InGaZnO4 (amorphous, low density, 5.53 g/cm³), O atom (neighbours Ga at 1.84 Å (which has 4 O), Ga at 1.85 Å (4 O), Zn at 2.05 Å (5 O); 3.44 Å from the defect) at an O vacancy (charge 0; the missing O was bonded to 2 In and 1 Ga; nearest metals In at 1.5 Å, In at 2.0 Å, Ga at 2.9 Å, Ga at 3.2 Å and In at 3.2 Å), 1 eV smearing, energy calibration from the experimental ZnO peak position / r2SCAN with a full core hole (remark: such values missed their lab check; a learned potential made the glass) / leading-edge position of the O K-edge XAS at σ_abs = 0.25 Mb: 532.23 eV / centroid energy of the O K-edge absorption spectrum between 528 and 548 eV: 538.80 eV / oxygen K-edge absorption peak energy (1st of 4 peaks): 534.9 eV / E_peak (O K-edge XAS, 2nd of 4 peaks): 537.2 eV / position of the 3rd of 4 oxygen K-edge X-ray absorption peaks: 540.2 eV / 4th peak energy in O K-XANES (of 4 peaks): 546.1 eV